Calculated properties

At the PET-OMat-S (machine-learned potential) level, Mo₃Pd₅ [Pmm2, #25] shows a lowest optical phonon at the zone centre (negative if imaginary) of 58.99 cm⁻¹.